Calculated properties

We ran r²SCAN on a neutral Sn vacancy in CaSn2Te3 in Immm and found that its change in net magnetic moment per vacancy is 0.00 μ_B.
When Cs4BaSrTh2O8 in C2/m is calculated with G0W0@r2SCAN, the one-shot GW band gap is 4.24 eV.
When Mg2OsSi in P63/mmc is calculated with r²SCAN, the mean E_vac for a set of vacancies is 1.68 eV.
When Nb6O in P-1 is calculated with r²SCAN, the density ρ is 8.29 g/cc, the E_hull (compound itself excluded from the hull) is 22 meV/atom, the cohesion energy is 6.53 eV per atom and the D(EF) is 0.69 per eV per atom.
When sodium molybdate (Na2MoO4) in Fd-3m is calculated with r2SCANh, the calculated VBM–CBM gap is 5.82 eV. Experimentally, it has an optical gap of 4.57 eV (absorption edge from [F(R)hv]^2 plot, UV-Vis diffuse reflectance).
We ran r²SCAN on zirconium diantimonide (ZrSb2) in I4/mcm and found that its net magnetization is 0.00 Bohr magnetons per atom.
We ran r²SCAN on Tl2SiO5 in Pnnm and found that its modulus of elasticity in shear is 26 GPa and its Young's modulus is 71 GPa.
When Ga6Te5Se in P-1 is calculated with r2SCAN+rVV10, the net magnetization is 0.00 Bohr magnetons per atom.
We ran HSE06 on ZnBeS2 in Pna21 and found that its calculated minimum direct band gap is 4.73 eV.
When Y2CdWO7 in Cmcm (ion: O, by: vacancy, directions: 1) is calculated with a learned potential (on structures that it relaxed and DFT didn't), the activation energy for oxygen migration by the vacancy mechanism along the most favourable path, from a machine-learned interatomic potential is 1.81 eV.
When CaBiReO6 in P-421m is calculated with r²SCAN, the ΔHf is -2.03 eV per atom.
We ran r2SCAN+rVV10 on Ru2Si2O9 in Cm and found that its incompressibility is 62 GPa.
We ran r²SCAN on TlIn11Hf2(BO3)14 in R-3 and found that its ΔHf is -2.41 eV per atom.
We ran r²SCAN on the (20-3) surface of TaGaAs in C2/m and found that its γ_surf is 1.29 J/m^2.
We ran r²SCAN on Si4P2S5 in P42/mcm and found that its net magnetization is 0.00 Bohr magnetons per atom.
When silver indium telluride (AgInTe2) in P-4m2 is calculated with r2SCAN+rVV10, the density ρ is 5.94 g/cc, the E_hull (compound itself excluded from the hull) is 10 meV/atom and the cohesion energy is 3.02 eV per atom. Experimentally, AgInTe2 (I-42d) has a cohesive energy of 2.68 eV per atom (mass spectrometry). Experimentally, AgInTe2 (chalcopyrite, I-42d) has a density of 6.05 g/cm³ (298 K).